DFT results

[DFT (PBEsol)] A15 V3Si (space group Pm-3n), Ru substituting for V, 1 in 24: substitution energy = -1.03 eV
[HSE06 hybrid DFT] BaNiF6 (barium hexafluoronickelate(IV)) (space group R-3m): volume = 13.8 Å³/atom
[PET-OMAD-S (machine-learned potential)] Cd4HgZn3Se8 (space group Cm), neutral Cd vacancy (site 1 of 4), 32-atom cell, from the pure elements: formation energy = 2.92 eV
[r2SCAN meta-GGA] AgAlS2 (silver aluminum sulfide) (space group Pna21), (010) slab, 3.9 Å film: computed band gap = 3.32 eV; vs experiment: bulk AgAlS2 (chalcopyrite, I-42d): band gap 3.13 eV